According to r²SCAN, LiMgVO4 [Cmcm] has a formation energy per atom of -2.73 eV/atom. At the r²SCAN level, Li4InO2 [P3m1] shows a formation energy per atom of -1.55 eV/atom. According to r²SCAN+rVV10, Tl2O [P-3m1] has a formation energy per atom of -0.68 eV/atom. Measurements on Tl2O (R-3m) find a formation enthalpy of -42.5 kcal/mol (298 K). At the r²SCAN+rVV10 level, BiSbS [Cm] shows a formation energy per atom of -0.23 eV/atom. According to HSE, Cs4Ag2VPS8 [F222] has a formation energy per atom of -0.98 eV/atom. At the GGA-PBEsol level, ReTc3 [Pm-3n] shows a formation energy per atom of 0.12 eV/atom. According to r²SCAN, W9C [P1] has a formation energy per atom of 0.03 eV/atom. At the r²SCAN+rVV10 level, Mn2As2Se5 [P-1] shows a formation energy per atom of -0.45 eV/atom.